DFT results

ZnSnSSe [R-3m]; PET-MAD-S 1.6 (machine-learned potential); cell volume per atom: 21.3 Å3/atom
LaAlSe2 [Pmn2_1]; AM05; cell volume per atom: 23.4 Å3/atom
Ca3Sn2PbSe6 [C2/m]; MS-PBEl; cell volume per atom: 27.7 Å3/atom
OsGa3 [P4_2/mnm], +1.2% biaxial strain in the (001) plane; PET-OMat-S (machine-learned potential); cell volume per atom: 18.7 Å3/atom
Lu4S [R-3m]; HSE; cell volume per atom: 27.0 Å3/atom
ordered Sc0.5Al0.5N [P3m1], -1.6% biaxial strain in the (0001) plane; r²SCAN; cell volume per atom: 12.2 Å3/atom
TaCoRh [C2/m], -0.5% biaxial strain in the (001) plane; GGA-PBEsol; cell volume per atom: 13.5 Å3/atom
Cs2GeP2 [Ibam], -2.4% biaxial strain in the (100) plane; PET-MAD-S 1.6 (machine-learned potential); cell volume per atom: 33.4 Å3/atom